Relaxed structures from a DFT study of an O vacancy near the interface of amorphous Al2O3 on ZnO(11-20)

They can include metastable forms and reference structures, such as a clean host or a free molecule. Learned potentials proposed many of the starting structures, and made any amorphous part.

A periodic cell (Al50O138Zn64, charge +2), relaxed in r2SCAN:
252
Lattice="11.2082 0 0 0 10.4233 0 0 0 24.4161" pbc="T T T"
Zn 7.555 2.702 0.262
O 3.93 7.166 0.538
O 9.656 1.781 0.56
Zn 3.821 5.165 0.63
O 7.559 10.065 0.625
Zn 9.549 10.242 0.601
O 7.542 4.617 0.677
O 3.787 2.11 0.849
Zn 1.859 2.63 0.759
O 1.852 4.635 0.778
Zn 2 7.951 0.812
O 2.002 9.858 0.762
O 9.448 7.314 0.853
Zn 7.617 7.971 0.88
Zn 3.748 0.106 0.982
Zn 9.275 5.288 0.976
O 6.724 2.102 2.182
Zn 10.342 2.55 2.242
Zn 6.638 5.21 2.248
Zn 1.036 0.003 2.331
Zn 6.724 0.153 2.337
O 4.727 4.665 2.289
Zn 4.819 7.813 2.286
O 10.386 9.8 2.336
O 1.032 1.99 2.359
Zn 4.886 2.702 2.407
O 10.404 4.548 2.371
O 1.121 7.203 2.441
O 6.67 7.204 2.384
Zn 10.478 7.845 2.442
O 4.879 9.804 2.358
Zn 1.031 5.25 2.502
Zn 7.613 2.64 3.849
O 3.9 1.979 3.943
O 9.471 1.979 3.907
O 7.582 4.61 3.916
O 3.902 7.217 3.928
O 7.617 9.801 3.91
Zn 9.48 0.004 3.96
Zn 2.023 2.584 3.956
O 2.028 4.562 4.015
Zn 3.875 5.242 3.965
Zn 9.453 5.188 4.001
O 9.485 7.167 3.996
Zn 7.619 7.817 3.987
Zn 2.044 7.857 4.037
O 2.024 9.826 3.963
Zn 3.901 10.419 3.975
O 6.703 1.969 5.494
Zn 10.425 2.579 5.516
Zn 6.69 5.203 5.549
Zn 6.707 10.412 5.546
O 1.085 1.963 5.574
Zn 4.84 2.602 5.555
O 4.819 4.58 5.568
O 10.432 4.556 5.587
Zn 1.085 5.194 5.623
O 1.097 7.171 5.626
O 6.697 7.177 5.606
Zn 4.837 7.806 5.566
Zn 10.434 7.797 5.593
O 4.84 9.78 5.571
O 10.424 9.775 5.573
Zn 1.079 10.411 5.58
O 9.509 1.932 7.148
Zn 7.646 2.564 7.106
O 3.904 1.956 7.167
Zn 2.04 2.583 7.165
O 7.64 4.542 7.155
O 2.041 4.557 7.226
Zn 3.904 5.191 7.196
Zn 9.507 5.165 7.21
O 9.506 7.141 7.207
O 3.911 7.167 7.199
Zn 2.046 7.794 7.225
Zn 7.643 7.784 7.211
O 2.029 9.77 7.191
O 7.641 9.758 7.158
Zn 3.897 10.399 7.17
Zn 9.505 10.377 7.21
O 6.723 1.92 8.743
Zn 10.459 2.54 8.735
Zn 4.873 2.581 8.745
O 1.125 1.95 8.812
O 10.463 4.515 8.827
O 4.842 4.558 8.83
Zn 1.115 5.167 8.837
Zn 6.714 5.17 8.755
Zn 4.856 7.786 8.804
Zn 10.469 7.768 8.783
O 10.441 9.74 8.842
O 4.841 9.76 8.778
Zn 1.085 10.391 8.791
Zn 6.718 10.36 8.781
O 1.132 7.146 8.869
O 6.717 7.141 8.853
O 9.538 1.829 10.349
Zn 7.697 2.534 10.3
O 3.974 1.974 10.393
Zn 2.111 2.581 10.357
O 7.659 4.512 10.352
Zn 9.532 5.114 10.443
Zn 3.942 5.176 10.449
O 9.545 7.093 10.389
Zn 2.105 7.814 10.419
O 7.667 9.689 10.369
O 2.017 9.78 10.407
Zn 3.887 10.405 10.356
O 2.064 4.561 10.475
O 3.959 7.152 10.461
Zn 7.672 7.724 10.452
Zn 9.54 10.256 10.524
Zn 10.516 2.416 11.877
O 4.89 9.774 11.932
O 6.84 1.867 12.008
Zn 4.951 2.531 12.008
Zn 6.819 5.123 12.026
Zn 10.461 7.663 12.014
Zn 6.789 10.245 12.049
O 1.2 1.882 12.066
O 10.55 4.381 12.067
Zn 1.161 5.207 12.104
Zn 4.873 7.776 12.094
Zn 1.129 10.269 12.12
O 4.903 4.55 12.155
O 6.731 7.106 12.236
O 1.218 7.222 12.187
O 10.468 9.627 12.226
O 8.019 4.176 13.204
O 9.248 6.58 13.163
O 2.601 9.496 13.225
O 3.717 1.69 13.316
O 8.014 9.337 13.258
O 9.409 1.629 13.42
Al 2.172 2.489 13.431
Al 7.812 2.463 13.396
O 2.431 4.275 13.412
O 3.712 6.83 13.471
Al 4.114 10.384 13.5
Al 9.665 4.894 13.588
Al 7.859 7.602 13.587
Al 2.249 7.824 13.556
Al 4.015 5.08 13.655
Al 9.569 9.96 13.972
O 0.214 5.672 14.299
O 5.47 10.046 14.477
O 11.16 0.266 14.577
O 6.787 2.009 14.747
Al 10.593 1.978 14.826
O 1.039 2.769 14.761
O 9.813 3.741 14.993
O 4.874 4.342 14.998
O 9.789 8.367 14.963
O 1.312 8.131 15.077
Al 1.241 4.538 15.195
Al 11.034 7.159 15.16
Al 6.806 0.257 15.343
O 7.465 7.199 15.261
O 8.58 0.095 15.527
Al 1.045 9.869 15.699
O 2.517 0.329 15.771
Al 6.045 3.182 15.829
O 2.718 5.39 15.824
O 4.953 7.684 16.337
O 6.933 4.734 16.372
Al 6.302 6.433 16.437
Al 8.805 7.643 16.465
O 10.232 1.867 16.583
O 4.363 2.522 16.559
Al 3.756 4.191 16.606
Al 10.133 3.613 16.732
O 10.3 6.598 16.67
O 0.497 4.41 16.872
Al 3.312 1.172 17.024
Al 3.517 6.786 17.04
O 6.369 10.306 17.023
Al 9.544 0.225 17.061
O 0.018 9.819 17.194
O 6.973 2.488 17.323
O 4.735 5.457 17.514
O 7.402 6.997 17.741
Al 5.141 9.017 17.685
O 1.832 6.849 17.75
O 9 8.897 17.763
Al 7.474 4.084 17.898
Al 0.283 5.951 17.985
O 4.049 10.366 18.05
O 9.227 4.277 18.11
Al 6.989 1.022 18.281
O 3.033 3.949 18.391
O 2.219 1.489 18.475
O 3.997 7.819 18.546
O 8.714 0.799 18.584
Al 11.07 9.022 18.798
Al 7.75 8.279 18.902
Al 1.462 3.011 19.058
Al 4.587 4.566 19.084
O 10.759 7.266 19.14
Al 2.418 7.668 19.214
O 6.271 9.228 19.203
O 6.314 4.124 19.25
O 1.635 9.216 19.326
Al 2.85 0.068 19.351
O 10.976 2.395 19.403
O 0.596 4.737 19.401
Al 10.054 3.933 19.748
O 6.321 1.453 19.984
Al 9.732 1.266 20.072
O 10.397 9.944 20.162
O 8.688 2.797 20.266
O 8.204 7.74 20.496
Al 7.019 3.093 20.596
O 2.15 6.678 20.553
Al 5.746 10.269 20.56
O 4.09 4.811 20.733
Al 9.837 6.969 20.663
O 1.949 3.081 20.81
Al 2.2 4.888 20.8
O 3.953 10.267 20.763
O 9.576 5.222 20.902
O 6.847 4.402 21.792
O 11.04 7.692 21.788
O 10.142 1.174 21.934
O 6.698 9.646 21.896
Al 10.884 9.927 21.938
O 1.402 0.189 21.97
Al 5.249 5.103 22.087
O 5.446 6.861 22.134
Al 7.113 7.787 22.145
Al 1.688 1.995 22.167
Al 1.576 7.158 22.219
O 1.767 5.316 22.443
Al 3.134 10.124 22.435
Al 8.693 4.954 22.52
O 2.922 8.291 22.596
O 3.31 1.581 22.742
O 8.507 6.796 22.758
O 8.772 3.285 23.034
Al 10.121 2.271 23.335
O 0.681 2.755 23.439
Al 4.59 7.926 23.448
O 10.154 9.266 23.443
O 4.578 4.185 23.463
O 6.138 1.584 23.618
O 10.274 5.32 23.628
Al 10.195 7.417 23.585
O 4.539 9.812 23.62
Al 4.569 2.409 23.683
Al 6.375 10.166 23.65
O 6.4 8.223 23.836
Al 0.802 5.153 23.863
O 0.831 7.037 23.967

A periodic cell (Al50O138Zn64, charge +2), relaxed in r2SCAN:
252
Lattice="11.2082 0 0 0 10.4233 0 0 0 24.4161" pbc="T T T"
Zn 7.545 2.698 0.253
O 3.924 7.161 0.535
O 9.648 1.774 0.565
Zn 3.818 5.159 0.622
O 7.549 10.059 0.611
Zn 9.537 10.238 0.605
O 7.533 4.616 0.674
O 3.78 2.109 0.843
Zn 1.849 2.627 0.756
O 1.845 4.637 0.78
Zn 1.998 7.952 0.816
O 2 9.857 0.765
O 9.436 7.316 0.859
Zn 7.602 7.967 0.87
Zn 3.747 0.104 0.975
Zn 9.265 5.286 0.98
O 6.718 2.097 2.181
Zn 10.336 2.546 2.242
Zn 6.63 5.206 2.244
Zn 1.031 0.003 2.33
Zn 6.718 0.147 2.324
O 4.72 4.659 2.284
Zn 4.811 7.809 2.281
O 10.383 9.796 2.336
O 1.027 1.989 2.362
Zn 4.879 2.696 2.401
O 10.397 4.544 2.373
O 1.115 7.199 2.442
O 6.662 7.2 2.38
Zn 10.471 7.842 2.445
O 4.873 9.799 2.356
Zn 1.025 5.245 2.505
Zn 7.607 2.634 3.845
O 3.896 1.973 3.941
O 9.466 1.975 3.909
O 7.576 4.605 3.913
O 3.897 7.211 3.926
O 7.612 9.796 3.901
Zn 2.019 2.578 3.956
O 2.024 4.556 4.016
Zn 3.871 5.235 3.96
Zn 9.447 5.182 4.002
O 9.479 7.161 4.001
Zn 7.613 7.812 3.981
Zn 2.039 7.852 4.037
O 2.021 9.82 3.963
Zn 3.897 10.414 3.97
Zn 9.476 10.422 3.958
O 6.701 1.962 5.495
Zn 10.422 2.573 5.515
Zn 6.686 5.196 5.545
Zn 6.706 10.405 5.537
O 1.083 1.956 5.577
Zn 4.838 2.594 5.551
O 10.428 4.55 5.587
O 4.816 4.573 5.564
Zn 1.082 5.187 5.621
O 1.093 7.165 5.628
O 6.694 7.171 5.605
Zn 4.834 7.798 5.561
Zn 10.429 7.79 5.596
O 4.84 9.772 5.565
O 10.423 9.768 5.569
Zn 1.078 10.404 5.578
Zn 7.644 2.556 7.106
O 7.643 9.749 7.149
O 3.904 1.947 7.167
O 9.509 1.925 7.151
Zn 2.039 2.574 7.166
O 2.04 4.548 7.222
O 7.637 4.534 7.153
Zn 3.903 5.182 7.191
Zn 9.504 5.157 7.208
O 9.504 7.134 7.214
O 3.91 7.158 7.198
Zn 2.044 7.787 7.224
Zn 7.64 7.776 7.208
O 2.032 9.762 7.187
Zn 3.899 10.391 7.163
Zn 9.507 10.37 7.204
O 6.726 1.911 8.75
Zn 10.46 2.531 8.736
Zn 4.874 2.571 8.743
O 1.127 1.94 8.818
O 4.843 4.547 8.825
O 10.461 4.506 8.825
Zn 1.113 5.159 8.829
Zn 6.714 5.157 8.753
Zn 4.857 7.774 8.8
Zn 10.468 7.757 8.789
O 4.848 9.748 8.77
O 10.45 9.729 8.833
Zn 1.094 10.382 8.789
Zn 6.723 10.352 8.77
O 1.13 7.137 8.871
O 6.719 7.13 8.858
Zn 7.699 2.523 10.309
O 7.665 4.5 10.349
Zn 3.9 10.395 10.347
O 9.54 1.821 10.356
O 3.976 1.963 10.394
Zn 2.113 2.577 10.361
Zn 9.539 5.1 10.444
Zn 3.941 5.158 10.444
O 9.554 7.082 10.409
Zn 7.682 7.713 10.447
Zn 2.103 7.797 10.422
O 7.681 9.676 10.351
O 2.035 9.763 10.398
O 2.06 4.555 10.463
O 3.957 7.136 10.458
Zn 9.553 10.248 10.508
Zn 10.526 2.399 11.881
O 4.918 9.754 11.916
O 6.844 1.844 12.022
Zn 4.955 2.517 12.009
Zn 6.829 5.1 12.024
Zn 10.458 7.659 12.037
Zn 6.813 10.229 12.034
O 1.205 1.864 12.073
O 10.548 4.364 12.068
O 4.92 4.532 12.14
Zn 1.165 5.191 12.11
Zn 4.878 7.753 12.08
Zn 1.165 10.257 12.112
O 1.224 7.217 12.21
O 10.501 9.634 12.203
O 6.727 7.083 12.254
O 8.027 4.143 13.198
O 9.232 6.555 13.194
O 8.062 9.309 13.207
O 2.637 9.484 13.22
O 3.729 1.66 13.318
O 2.447 4.24 13.347
O 9.412 1.592 13.439
Al 7.813 2.435 13.414
Al 2.187 2.473 13.432
O 3.739 6.801 13.475
Al 4.154 10.364 13.48
Al 9.661 4.868 13.591
Al 4.011 5.038 13.636
Al 7.851 7.599 13.58
Al 2.293 7.816 13.555
Al 9.599 9.989 13.912
O 0.231 5.632 14.281
O 5.5 10.009 14.472
O 11.175 0.267 14.59
O 6.809 1.999 14.785
Al 10.61 1.972 14.844
O 1.06 2.755 14.776
O 9.926 8.384 14.858
O 9.821 3.72 14.999
O 4.815 4.252 14.98
Al 11.13 7.134 15.117
O 1.388 8.117 15.096
Al 1.19 4.502 15.249
O 7.518 7.323 15.329
Al 6.788 0.259 15.378
O 8.56 0.001 15.518
Al 1.02 9.844 15.73
O 2.474 0.316 15.844
O 2.678 5.35 15.817
Al 6.087 3.214 15.854
O 6.928 4.809 16.204
Al 8.97 7.78 16.291
Al 6.323 6.476 16.417
O 4.983 7.695 16.351
O 10.182 1.833 16.581
O 4.386 2.493 16.617
Al 3.737 4.147 16.579
O 10.343 6.651 16.621
Al 10.043 3.58 16.767
O 0.424 4.383 16.896
Al 3.507 6.759 17.033
O 6.318 0.026 17.068
Al 9.48 0.199 17.068
Al 3.301 1.17 17.069
O 11.117 9.733 17.207
O 7.053 2.711 17.357
O 4.692 5.415 17.483
O 1.806 6.819 17.748
O 8.744 8.79 17.692
Al 5.112 9.037 17.704
Al 7.416 4.509 17.898
Al 0.244 5.939 17.987
O 7.255 6.557 17.971
O 9.21 4.372 18.126
O 4.019 10.354 18.09
Al 7.015 1.207 18.242
O 2.983 3.928 18.378
O 2.189 1.472 18.514
O 3.963 7.795 18.511
O 8.7 0.781 18.577
Al 7.643 8.048 18.882
Al 11.113 9.014 18.855
Al 1.432 3.01 19.06
Al 4.531 4.555 19.074
O 10.715 7.273 19.13
Al 2.408 7.64 19.203
O 6.217 9.075 19.183
O 6.258 4.169 19.263
O 1.642 9.198 19.334
Al 2.838 0.069 19.395
O 10.937 2.409 19.365
O 0.578 4.748 19.422
Al 10.019 3.942 19.745
O 6.311 1.447 19.939
Al 9.715 1.27 20.065
O 10.389 9.95 20.162
O 8.671 2.791 20.27
Al 6.996 3.115 20.549
O 8.18 7.698 20.502
Al 5.766 10.228 20.493
O 2.123 6.68 20.557
O 4.038 4.805 20.727
Al 9.819 6.963 20.674
O 1.904 3.075 20.818
Al 2.149 4.886 20.801
O 3.97 10.25 20.768
O 9.561 5.218 20.917
O 6.833 4.39 21.791
O 11.027 7.7 21.784
O 1.406 0.176 21.948
O 10.148 1.18 21.929
O 6.691 9.636 21.868
Al 10.877 9.928 21.941
Al 5.226 5.092 22.065
O 5.431 6.849 22.128
Al 7.1 7.774 22.134
Al 1.676 1.983 22.17
Al 1.564 7.164 22.222
O 1.742 5.322 22.448
Al 3.143 10.119 22.43
Al 8.673 4.948 22.529
O 2.916 8.287 22.597
O 3.303 1.574 22.734
O 8.499 6.795 22.769
O 8.771 3.284 23.047
Al 10.118 2.266 23.341
Al 4.583 7.919 23.443
O 10.145 9.268 23.444
O 0.679 2.726 23.454
O 4.563 4.18 23.452
O 6.13 1.58 23.616
O 10.266 5.324 23.639
Al 10.178 7.419 23.59
O 4.535 9.806 23.62
Al 6.369 10.163 23.626
Al 4.562 2.404 23.674
O 6.393 8.219 23.82
Al 0.792 5.175 23.878
O 0.818 7.052 23.97

A periodic cell (Al50O138Zn64, charge +2), relaxed in HSE06:
252
Lattice="11.2082 0 0 0 10.4233 0 0 0 24.4161" pbc="T T T"
Zn 7.559 2.7 0.249
O 9.659 1.784 0.538
O 3.939 7.163 0.516
Zn 3.833 5.159 0.611
O 7.556 10.05 0.606
Zn 9.547 10.244 0.581
Zn 1.859 2.63 0.738
O 7.557 4.607 0.682
O 3.789 2.106 0.825
O 1.853 4.638 0.753
O 9.456 7.315 0.822
Zn 2.007 7.947 0.793
O 2.011 9.851 0.763
Zn 9.29 5.287 0.943
Zn 7.617 7.955 0.854
Zn 3.756 0.099 0.954
O 6.72 2.095 2.186
Zn 10.347 2.549 2.233
Zn 6.644 5.201 2.246
Zn 1.04 0.003 2.323
Zn 6.722 0.146 2.321
O 1.038 1.993 2.344
O 4.73 4.661 2.277
Zn 4.828 7.812 2.276
O 4.873 9.804 2.347
O 10.387 9.802 2.318
Zn 4.88 2.695 2.391
O 10.404 4.551 2.355
O 1.122 7.205 2.424
O 6.678 7.201 2.368
Zn 10.476 7.847 2.42
Zn 1.034 5.249 2.482
Zn 7.615 2.636 3.85
Zn 9.482 0.002 3.948
O 3.901 1.981 3.938
O 9.476 1.981 3.899
Zn 2.021 2.585 3.949
O 7.585 4.61 3.919
O 3.906 7.217 3.92
O 7.616 9.803 3.904
O 2.026 4.567 4.002
Zn 3.878 5.239 3.956
Zn 9.458 5.188 3.99
O 9.491 7.171 3.983
Zn 7.621 7.816 3.977
Zn 2.044 7.854 4.022
O 2.023 9.826 3.961
Zn 3.901 10.418 3.97
O 6.705 1.972 5.501
Zn 10.425 2.58 5.516
Zn 6.708 10.412 5.544
O 1.088 1.967 5.573
Zn 4.839 2.601 5.554
O 4.817 4.584 5.567
O 10.431 4.561 5.583
Zn 1.088 5.194 5.617
Zn 6.691 5.203 5.551
O 1.101 7.175 5.619
O 6.7 7.181 5.601
Zn 4.838 7.806 5.564
Zn 10.435 7.798 5.587
O 4.838 9.783 5.572
O 10.423 9.779 5.569
Zn 1.082 10.412 5.579
Zn 7.645 2.568 7.117
O 9.512 1.939 7.154
O 3.907 1.961 7.174
Zn 2.04 2.584 7.17
O 7.637 4.549 7.165
O 2.039 4.562 7.227
Zn 3.905 5.193 7.199
Zn 9.508 5.169 7.208
O 9.511 7.149 7.208
O 3.914 7.172 7.204
Zn 2.046 7.796 7.223
Zn 7.643 7.786 7.211
O 2.028 9.775 7.196
O 7.639 9.763 7.165
Zn 3.899 10.401 7.176
Zn 9.506 10.381 7.208
Zn 10.459 2.545 8.745
O 6.724 1.928 8.76
O 1.127 1.955 8.822
Zn 4.87 2.583 8.759
O 10.459 4.524 8.834
O 4.839 4.564 8.841
Zn 1.115 5.171 8.842
Zn 6.713 5.173 8.769
Zn 4.856 7.789 8.814
Zn 10.468 7.772 8.791
O 10.44 9.747 8.849
O 4.837 9.765 8.794
Zn 1.089 10.393 8.802
Zn 6.718 10.365 8.789
O 6.72 7.148 8.86
O 1.134 7.152 8.874
Zn 7.693 2.541 10.323
O 9.538 1.842 10.365
O 3.974 1.978 10.411
Zn 2.11 2.583 10.372
O 7.652 4.521 10.374
Zn 9.526 5.122 10.45
O 9.546 7.102 10.403
Zn 2.106 7.816 10.429
O 7.661 9.699 10.387
O 2.017 9.783 10.422
Zn 3.891 10.405 10.38
O 2.061 4.565 10.485
Zn 3.94 5.18 10.465
O 3.963 7.158 10.478
Zn 7.671 7.732 10.463
Zn 9.534 10.268 10.526
Zn 10.509 2.425 11.9
O 6.837 1.878 12.034
Zn 4.941 2.534 12.035
Zn 10.457 7.671 12.031
O 4.887 9.774 11.965
O 1.193 1.885 12.084
O 10.544 4.391 12.079
Zn 6.814 5.126 12.054
Zn 1.16 5.205 12.119
Zn 4.87 7.771 12.121
Zn 1.127 10.269 12.135
Zn 6.785 10.252 12.068
O 4.894 4.556 12.183
O 1.215 7.224 12.199
O 10.459 9.634 12.241
O 6.738 7.112 12.258
O 8.022 4.18 13.225
O 9.255 6.585 13.191
O 2.596 9.491 13.245
O 3.702 1.686 13.333
O 8.004 9.341 13.284
O 9.405 1.637 13.437
Al 2.161 2.485 13.45
Al 7.812 2.471 13.419
O 2.422 4.269 13.431
O 3.698 6.827 13.491
Al 4.103 10.384 13.525
Al 9.666 4.895 13.601
Al 7.867 7.606 13.608
Al 2.238 7.822 13.569
Al 3.999 5.079 13.682
Al 9.562 9.963 13.985
O 0.214 5.675 14.312
O 5.455 10.065 14.509
O 11.15 0.269 14.588
O 6.784 2.015 14.763
Al 10.586 1.979 14.838
O 1.032 2.768 14.776
O 9.818 3.743 15.001
O 4.869 4.339 15.015
O 9.779 8.371 14.978
O 1.295 8.135 15.081
Al 1.236 4.537 15.203
Al 11.022 7.159 15.164
O 7.468 7.192 15.275
Al 6.803 0.264 15.356
O 8.576 0.104 15.536
Al 1.036 9.87 15.703
O 2.503 0.332 15.779
Al 6.035 3.18 15.844
O 2.719 5.383 15.827
O 4.961 7.673 16.348
O 6.921 4.73 16.388
Al 6.309 6.431 16.45
Al 8.805 7.64 16.475
O 10.227 1.87 16.589
O 4.357 2.523 16.568
Al 3.754 4.191 16.613
Al 10.138 3.614 16.736
O 10.298 6.597 16.674
O 0.496 4.412 16.877
Al 3.307 1.172 17.024
Al 3.523 6.78 17.048
O 6.377 10.299 17.034
Al 9.545 0.225 17.06
O 0.012 9.822 17.195
O 6.97 2.482 17.328
O 4.728 5.453 17.528
O 1.833 6.843 17.742
O 7.411 6.997 17.745
Al 5.14 9.014 17.685
O 9.005 8.895 17.769
Al 7.473 4.073 17.903
Al 0.285 5.95 17.984
O 4.05 10.365 18.04
O 9.223 4.275 18.104
Al 6.996 1.018 18.284
O 3.03 3.943 18.394
O 2.224 1.486 18.479
O 3.983 7.828 18.537
O 8.718 0.793 18.584
Al 11.062 9.021 18.794
Al 7.75 8.282 18.899
Al 1.465 3.009 19.057
Al 4.583 4.552 19.085
O 10.763 7.266 19.135
O 6.308 4.109 19.249
Al 2.407 7.668 19.202
O 6.266 9.215 19.2
Al 2.852 0.059 19.34
O 1.631 9.215 19.314
O 10.977 2.4 19.392
O 0.597 4.735 19.397
Al 10.056 3.932 19.735
O 6.33 1.442 19.982
Al 9.74 1.268 20.062
O 10.4 9.947 20.157
O 8.691 2.795 20.251
O 2.151 6.674 20.538
O 8.205 7.739 20.487
Al 7.025 3.084 20.587
Al 5.745 10.262 20.55
O 4.089 4.807 20.727
Al 9.835 6.968 20.655
O 3.955 10.262 20.747
O 1.947 3.081 20.805
Al 2.2 4.886 20.786
O 9.574 5.221 20.88
O 6.849 4.388 21.78
O 11.041 7.682 21.774
O 10.153 1.18 21.918
O 6.697 9.636 21.88
Al 10.889 9.935 21.925
O 1.408 0.184 21.955
Al 5.255 5.091 22.074
O 5.453 6.847 22.122
Al 7.113 7.778 22.127
Al 1.692 1.986 22.153
Al 1.578 7.157 22.198
O 1.772 5.321 22.425
Al 3.139 10.117 22.414
Al 8.707 4.952 22.496
O 2.929 8.286 22.574
O 3.315 1.571 22.721
O 8.512 6.789 22.735
O 8.787 3.291 23.014
Al 10.131 2.275 23.319
O 0.69 2.736 23.425
O 4.588 4.17 23.445
Al 4.593 7.92 23.426
O 10.161 9.267 23.419
O 6.14 1.572 23.606
O 10.287 5.322 23.601
Al 10.202 7.42 23.558
O 4.542 9.803 23.597
Al 6.377 10.154 23.632
Al 4.573 2.395 23.663
Al 0.812 5.17 23.844
O 6.401 8.216 23.81
O 0.837 7.043 23.943
